Within GAM, In substituting for Hg (site 2 of 2) in CdHg4Te5 (Cm) (1 in 12) (remark: doubtful: it includes the strain energy of another functional's geometry) is found to have a substitutional energy of -0.30 eV.